NaB<sub>2</sub>P<sub>2</sub> in P-3m1 by DFT-r2SCAN -> theoretical bandgap energy 0.00 eV
Mg<sub>2</sub>P<sub>2</sub>Se<sub>6</sub> in P-31m by r2SCAN+rVV10 -> conduction-band density of states effective mass 1.24 mₑ, lightest principal electron mass 0.43 mₑ, largest principal value of the conduction-band effective mass tensor 2.01 mₑ, splitting between the lowest and next conduction bands at the conduction band minimum 0.08 eV, density of states effective mass of holes m<sub>dh</sub> 1.39 mₑ, smallest principal effective mass of holes 0.58 mₑ
Be<sub>2</sub>Zr<sub>2</sub>P<sub>3</sub> in R-3m by DFT-r2SCAN -> ΔE<sub>f</sub> -0.93 eV atom⁻¹
tetragonal perovskite TiBaO<sub>3</sub> by r2SCAN+rVV10 -> ΔE<sub>f</sub> -3.49 eV atom⁻¹; vs observed: formation enthalpy = -1659.8 kJ/mol (298 K)
Fe<sub>4</sub>ScY in F-43m by DFT-PBE -> ρ<sub>calc</sub> 6.59 g/cc, ΔE vs. competing phases 14 meV atom⁻¹, E<sub>coh</sub> per atom 4.82 eV atom⁻¹, DOS at E<sub>F</sub> 0.95 per eV per atom
L-SbOF by r2SCAN+rVV10 -> ρ<sub>calc</sub> 4.82 g/cc, E<sub>coh</sub> per atom 4.09 eV atom⁻¹
Na2InRhF8 in P-1 by r2SCAN+rVV10 -> ΔE<sub>f</sub> -2.58 eV atom⁻¹
Y<sub>4</sub>SiSb<sub>2</sub>Br in I4/mmm by anisotropic Eliashberg theory in PBEsol -> T<sub>c</sub> obtained by solving the anisotropic Eliashberg equations 0.0 K